First-principles data

B₂Po₂O₇ (space group C2/m) by PBEsol -> net magnetic moment μ 0.0 μB/atom
CsMg₅H₁₁ (space group P4̄2₁m) by HSE06 -> calculated VBM–CBM gap 3.7 eV
SrSiP2 (space group P41212) by r2SCAN -> E_f -0.8 eV per atom
Al₂Cr₄O₉ (011̄1) (space group P3̄c1) by r2SCAN (remark: may be polar) -> surface energy per unit area 2.1 J/m2